Calculated properties

Mo(110) at a terrace loading of 8.0 F/nm², etch step *MoO2F + *F → MoO2F2(g) (the Mo is an adatom, and takes F from the terrace), 1.12 nm² slab cell / RPBE//r2SCAN+rVV10 (remark: not checked against measurements; the products lie above the transition state; the saddle covers only part of the step; the saddle may be that of another motion) / Ea (relative to an intermediate): 0.39 eV / effective activation energy Ea,eff (largest uphill climb from any state to a later one, desorption included): 1.45 eV
InGaZnO4 quenched into the amorphous state at 3 K ps⁻¹, O atom (neighbours Zn at 1.88 Å (which has 4 O), Ga at 1.93 Å (5 O), Zn at 1.93 Å (4 O)), sample 3, generated by quenching, no defect introduced, smeared by 1 eV, energy axis anchored to the peak position measured for ZnO / LAK with a full core hole on r2SCAN geometries (remark: such values missed their lab check; a learned potential made the glass) / O K-edge onset energy (σ = 0.25 Mb): 531.90 eV / O K-edge XAS intensity-weighted average energy (IWAE, 528–548 eV): 539.11 eV / O K-edge XANES peak energy (peak 1 of 4): 534.0 eV / O K-edge absorption peak energy (2nd of 4 peaks): 538.8 eV / hν at O K-edge XAS peak 3 of 4: 540.9 eV / 4th peak energy in O K-XANES (of 4 peaks): 545.4 eV
amorphous Ga-Zn mixed oxide with a molar Ga-to-Zn ratio of 1:1, Zn atom (bonded to 4 O; 3.46 Å from the defect) at interstitial H (charge -1; as a hydroxyl; nearest metals Ga at 2.4 Å, Zn at 2.4 Å, Zn at 2.7 Å, Zn at 3.1 Å and Zn at 3.2 Å) / HSE06 on r2SCAN geometries (remark: such values missed their lab check; a learned potential made the glass; metals trap two of the electrons, and in HSE06 such forms are almost never as stable as charge +1; includes a lasting rearrangement of the glass) / ⁶⁷Zn quadrupole coupling C_Q (eQV_zz/h): 28.4 MHz
gaseous InH3(AsH3), name: (arsine)trihydridoindium / r2SCAN-D4//ωB97X-D3(BJ) (remark: not checked against measurements) / ionisation energy (vertical): 9.54 eV / first adiabatic ionization energy (cation fragmented but still loosely held together): 7.33 eV / adiabatic electron affinity (EA_a): 0.53 eV / vertical photodetachment energy of the anion: 1.41 eV
Cu2O(100) with 5.6 bridging OH/nm² (model of native copper oxide), reaction pyridine → C5H4N* + H* (by C-H scission), in-plane cell area 1.43 nm² / r2SCAN+rVV10 / dTS(H–O) of the bond formed in the reaction: 1.29 angstrom / dTS(C–Cu) of the bond formed in the reaction: 1.95 angstrom / dTS(C–H) of the bond cleaved in the reaction: 1.36 angstrom / lower bound on the imaginary frequency of the transition state: 946 1/cm / zero-point energy correction to the transition-state energy relative to the separated reactants: -0.16 eV
gas-phase dissociative electron attachment e⁻ + nBuNH2 → nPr + CH2NH2⁻, parent molecule: butylamine / ωB97M-V//ωB97X-D3(BJ) (remark: not checked against measurements) / thermochemical threshold Eth(0 K): 3.96 eV
InSb [F-43m], antiphase boundary on (110), after sliding sideways from the ideal structure / PBEsol on r2SCAN geometries (remark: not checked against measurements) / fault energy per unit area: 188 mJ/m²
pre-reaction complex for RuO4 + Si(NH2)(OSiH3)3 → RuO3(OSi(OSiH3)3)(NH2) in the gas phase, singlet; second reactant: a molecular model of an amino group on oxide; surface modeled: silicon oxynitride / PBE0-D3(BJ)//ωB97X-D3(BJ) (remark: not checked against measurements) / H − H(separated reactants) at 298 K: -19.9 kJ mol⁻¹
gaseous CFI2, name: fluorodiiodomethyl radical / ωB97X-D3(BJ) / vibrational wavenumber in the harmonic approximation (mode 1 out of 6, lowest first): 122 1/cm / vibrational wavenumber in the harmonic approximation (mode 2 out of 6, lowest first): 282 1/cm / vibrational wavenumber in the harmonic approximation (mode 3 out of 6, lowest first): 318 1/cm / vibrational wavenumber in the harmonic approximation (mode 4 out of 6, lowest first): 386 1/cm / vibrational wavenumber in the harmonic approximation (mode 5 out of 6, lowest first): 800 1/cm / vibrational wavenumber in the harmonic approximation (mode 6 out of 6, lowest first): 1173 1/cm
Cu [#225], H atom adsorption on the (111) surface, unreconstructed vicinal (557), A-type steps, 12.4 Å terraces, one H per 7.6 Å of step, H in an fcc site at the step, bound to 1 terrace and 2 step-foot Cu atoms / DFT (PBEsol) (remark: not checked against measurements; on a coarse k-mesh; may be a saddle) / energy relative to the most stable step site: 0.17 eV
Nb3Br8 [R-3m] / RPBE//rev-vdW-DF2 (remark: open d shells are described poorly without a U; only collinear orders in a small cell were searched) / total magnetization per formula unit: 0.00 μ_B / highest magnetic moment on any atom: 0.17 μ_B
amorphous InGaZnO_x (In/Ga/Zn molar ratio 2/1/1), O atom (bonded to 2 In and 2 Ga; 3.18 Å from the defect) at interstitial H (charge +1; as a hydroxyl; nearest metals In at 2.6 Å, In at 2.8 Å, Ga at 2.8 Å, In at 2.9 Å and Ga at 3.1 Å) / r2SCAN meta-GGA (remark: not checked against measurements; a learned potential made the glass; without the cell's charged background, about 0.2 eV higher per unit of positive charge; with the core hole its sign may differ) / initial-state O 1s core-level binding energy shift relative to the O average in the defect-free film: 0.57 eV / ΔEB(O 1s, initial state) with respect to the same site in the defect-free cell: 0.27 eV
isolated Al⁰–S⁰ atom pair, classical trajectories on the repulsive branch of the lowest potential curve found, at the stated c.m. energy / scalar-relativistic CCSD(T) (remark: not checked against measurements) / diffusion cross-section Q⁽¹⁾ at E = 100 eV: 2.87 Å² / diffusion cross-section Q⁽¹⁾ at E = 300 eV: 1.51 Å² / diffusion cross-section Q⁽¹⁾ at E = 1000 eV: 0.697 Å² / diffusion cross-section Q⁽¹⁾ at E = 3000 eV: 0.280 Å²
pristine Rh(111), F atom (in F5Mo; bonded to Mo) of the adsorbed product of the step MoF6 → MoF5* + F*, surface coverage 1.01 nm⁻² / r2SCAN ΔSCF on r2SCAN+rVV10 geometries (remark: not checked against measurements; the product may have lower forms) / ΔBE(F 1s) vs. F bonded to Mo in MoF6(g) (adsorbate-free surface work function Φ added): -4.14 eV / F 1s BE shift, initial-state part (adsorbate-free surface WF added, reference: F bonded to Mo in gas-phase MoF6): -1.49 eV / final-state term of ΔBE(F 1s) vs. F bonded to Mo in gas-phase MoF6, after adding the work function Φ of the adsorbate-free surface: -2.65 eV
third intermediate in the aqueous cleavage of the Ge-O bond of Ge(OH)F2-OGe(OH)3 (a cluster model of GeO2) by OH⁻, 3 further explicit waters, etchant at 1 mol/L, associative path; at this point: adduct / ωB97M-V/SMD//B3LYP-D4 / Ge-O WBO (bond to leaving group): 0.70 / intrinsic atomic orbital partial charge on the central germanium atom: 1.79 e / leaving O atom charge (IAO): -0.95 e
NH2/NH-terminated β-Si3N4(0001) (6.0 NH2 nm⁻², 6.0 NH nm⁻²), band of the rock of CH3 bonded to N (the 3rd highest in wavenumber of 4 such; one mode per cell) at the reacting site after the step N-H* + SiMe3(NMe2) → N-SiMe2(NMe2)* + CH4, 1.5 nm² per periodic cell / r2SCAN+rVV10 (remark: not checked against measurements; the product may have lower forms) / infrared intensity per cell for polarization perpendicular to the surface: 0.1 km/mol
the gas-phase reaction Mg(NHMe)2 → Mg(NHMe) + NHMe / a collision-limit estimate on ωB97M-V//PBE0-D3(BJ) (remark: not checked against measurements) / log₁₀ of the upper-bound high-pressure-limit rate coefficient in s⁻¹ at 200 °C: -16.1 / log₁₀ of the upper-bound high-pressure-limit rate coefficient in s⁻¹ at 300 °C: -10.0 / log₁₀ of the upper-bound high-pressure-limit rate coefficient in s⁻¹ at 400 °C: -5.7
SiF(OSiH3)⁻ + F dissociation channel of electron attachment to an isolated SiF2(OSiH3) molecule / B2GP-PLYP-D3(BJ)//ωB97X-D3(BJ) (remark: not checked against measurements) / thermochemical threshold Eth(0 K): 4.38 eV
the aqueous cleavage of the Si-Si bond of Si(GeH3)(SiH3)(OH)-SiH3 (a cluster model of SiGe) by F⁻, 3 further explicit waters, etchant at 1 mol/L, associative path / B3LYP-D4/C-PCM (remark: this method missed its lab check) / free energy rise between the two structures that determine the ωB97M-V barrier (25 °C): 94.0 kJ mol⁻¹
solid Ru(C5H6ClO2)3 (C5H6ClO2 has SMILES CC(=O)C(Cl)=C(C)[O-]), molecular solid, space group: C2/c, formula units per primitive cell: 2, packing: hypothetical, from the Fe analog / r2SCAN+rVV10//rev-vdW-DF2 (remark: the same calculation in rev-vdW-DF2 missed its lab check on differences between like compounds) / static sublimation energy without vibrational contributions: 157.8 kJ mol⁻¹ / sublimation enthalpy at 298 K from the static energy with a −2RT correction: 152.9 kJ mol⁻¹
amorphous In-Ga-Zn oxide (In:Ga:Zn = 1:3:2), O atom (neighbours Ga at 1.86 Å (which has 4 O), Ga at 1.88 Å (3 O), Zn at 1.97 Å (4 O); 2.87 Å from the defect) at an O vacancy (charge +1; the missing O was bonded to 2 Ga and 1 Zn; nearest metals Ga at 1.7 Å, Zn at 2.9 Å, Ga at 3.0 Å, Ga at 3.1 Å and Ga at 3.3 Å) / LAK on r2SCAN geometries (remark: a learned potential made the glass; this form is never the stable one in HSE06) / integrated s spin density within the atom's PAW sphere: 0.009 electrons / p-orbital spin population in the atom's PAW sphere: 0.058 electrons
Al_Cu substitutional defect in amorphous Cu50Zr50, average over sites / RPBE on r2SCAN geometries (remark: not checked against measurements; a learned potential made the glass; some hops end in hardly any well; only 2 sites gave a value; sites were chosen for an easy hop of the host's atom) / vacancy-mediated migration barrier into an adjacent Cu vacancy: 1.43 eV
amorphous InGaZnO_x (In/Ga/Zn molar ratio 2/1/3), O atom (neighbours Zn at 1.92 Å (which has 4 O), Ga at 1.97 Å (5 O), In at 2.06 Å (5 O); 2.42 Å from the defect) at an O vacancy holding one H (charge -1; as H on metal; the missing O was bonded to 2 In and 2 Zn; nearest metals Zn at 1.9 Å, In at 1.9 Å, Zn at 2.3 Å, In at 2.6 Å and Zn at 3.7 Å) / LAK on r2SCAN geometries (remark: such values missed their lab check; a learned potential made the glass; it may ionize in a larger cell; metals trap two of the electrons, and in HSE06 such forms are almost never as stable as charge +1) / nuclear quadrupole coupling constant C_Q of ¹⁷O: 4.20 MHz / quadrupolar asymmetry parameter ηQ: 0.18
amorphous In-Zn mixed oxide with a molar In-to-Zn ratio of 1:1, In atom (neighbours O at 2.08, 2.11, 2.16, 2.21, 2.23 and 2.51 Å; nearest metal Zn at 3.00 Å; 3.27 Å from the defect) at interstitial H (charge 0; as H on metal; nearest metals Zn at 1.8 Å, Zn at 1.8 Å, In at 2.9 Å, In at 3.0 Å and Zn at 3.2 Å) / HSE06 on r2SCAN geometries (remark: a learned potential made the glass; the structure isn't a minimum in HSE06; this form is never the stable one in HSE06) / integrated s spin density within the atom's PAW sphere: -0.002 electrons / p-orbital spin population in the atom's PAW sphere: -0.002 electrons / d contribution to the atomic spin moment inside the PAW sphere: 0.000 electrons
gas-phase dissociative ionization e⁻ + GeMe2Br2 → GeMe2Br + Br⁺ + 2 e⁻ / B2GP-PLYP-D3(BJ)//ωB97X-D3(BJ) (remark: not checked against measurements) / thermochemical threshold Eth(0 K): 15.31 eV
clean (110)-oriented RuAl surface, O atom (bonded to H and Si, and to Ru of the surface) of intact adsorbed SiMe3(OH), surface coverage 1.00 nm⁻² / r2SCAN+rVV10 / O-H bond distance: 0.96 angstrom / O-Si bond distance: 1.69 angstrom / interatomic distance of the O-Ru bond (adsorbate to substrate): 2.27 angstrom / perpendicular height above the outermost heavy atom of the adsorbate-free substrate: 2.4 angstrom
HfSi2 [Cmcm], Si on Hf's site paired with one Hf vacancy / DFT (PBEsol) (remark: the same calculation in r2SCAN missed its lab check on diffusion in compounds; a lower path may exist) / Em (∥ a): 3.58 eV / activation energy for diffusion along a (formation + migration), stoichiometric crystal at 300 °C: 6.08 eV / migration barrier along c: 3.75 eV / Ea of diffusion along [001], formation energy included, stoichiometric material at 300 °C: 6.25 eV / c-direction migration barrier Em (reference: lowest metastable intermediate on the path): 3.46 eV
alpha-quartz SiO2 [P3221], interstitial Ag, in the growth that favours it most, with chemical potentials relative to the elements of 0 eV for Ag / r2SCAN with HSE06 band edges (remark: a lower state may be missing; an unsure finite-size correction; not checked against measurements) / formation energy at the VBM for charge state +2: -1.77 eV
clean (010)-oriented α-MoO3 slab, ligand transfer O* + BBr3 → O-BBr2* + Br*, which hands Br to a top Mo atom (originally bonded to 6 O), 1.29 nm² slab cell / HSE06-D3(BJ)//r2SCAN+rVV10 (remark: not checked against measurements; a higher saddle may lie on the way; its electronic state is in doubt; the slab may be too thin) / E(TS) − E(adsorbed state): 0.53 eV / overall barrier height, max(Ej − Ei) for state j after state i: 0.53 eV
wurtzite AlN [P63mc], vacancy of Al next to interstitial H, charge -2, Cs symmetry, local vibrational mode: the 2nd highest of 3, a bend or wag of H across its bond to N / r2SCAN meta-GGA / harm. freq.: 1017 1/cm / ν̃_harm (¹⁴N → ¹⁵N at an N 1.03 Å from the defect H): 1013 1/cm
reaction H2* + Cl* → HCl* + H* on Ni/Si-terminated NiSi(111) / harmonic transition-state theory on r2SCAN+rVV10//rev-vdW-DF2 (remark: the same calculation in rev-vdW-DF2 missed its lab check on barriers) / log₁₀(k1/s⁻¹), forward step, per site with θ = 1 for each adsorbed reactant, T = 200 °C: -3.4 / log₁₀(k1/s⁻¹), forward step, per site with θ = 1 for each adsorbed reactant, T = 300 °C: -1.3 / log₁₀(k1/s⁻¹), forward step, per site with θ = 1 for each adsorbed reactant, T = 400 °C: 0.1 / log10(k_rev/s⁻¹) at 300 °C, per site at unit coverages: 7.8
amorphous In-Ga mixed oxide with a molar In-to-Ga ratio of 1:5, Ga atom (bonded to 4 O; 3.11 Å from the defect) at interstitial H (charge -1; as H on metal; nearest metals Ga at 1.6 Å, Ga at 2.6 Å, Ga at 3.1 Å, Ga at 3.2 Å and Ga at 3.3 Å) / HSE06 on r2SCAN geometries (remark: such values missed their lab check; a learned potential made the glass; usually not the lowest form at this charge) / ⁷¹Ga quadrupolar coupling constant C_Q: -10.5 MHz